{"compound": "monoclinic Zn2Cd4S3Te3", "space_group": "#8", "system": "biaxially strained by +0.5% in the (001) plane", "method": "HLE16", "calculated Eg [eV]": 1.26}
{"compound": "LaLuAl2O6", "space_group": "P-3m1", "system": "at 15 GPa", "method": "PET-OMat-S (machine-learned potential)", "mean atomic volume [Å³ per atom]": 11.6}